First-principles data

Within r2SCAN+rVV10, the band of the bend of OH bonded to Si (mixed with the Si-O stretch of OH bonded to Si; 2 modes per cell) at the reacting site before the step O-HfBr3* + NH3 → O-HfBr2(NH2)* + HBr (earlier: HfBr4 binds at O-H and loses Br as HBr) on hydroxylated α-cristobalite SiO$_{2}$(101) (single silanols, 4.9 OH/nm²) (1.6 nm² cell) (remark: not checked against measurements) is found to have an infrared intensity per cell for polarization perpendicular to the surface of 140 km/mol.